Calculated properties

a-Sc$_{0.7}$Zr$_{0.3}$O$_{1.65}$ deposited on In$_2$AsP / dielectric-dependent PBE0 (remark: a learned potential made the glass; this method failed its lab check) / calculated energy gap of the insulator: 5.825 eV
a-Ta$_{0.6}$Al$_{0.4}$O$_{2.1}$ deposited on SiGe / dielectric-dependent PBE0 (remark: a learned potential made the glass; this method failed its lab check) / calculated energy gap of the insulator: 6.367 eV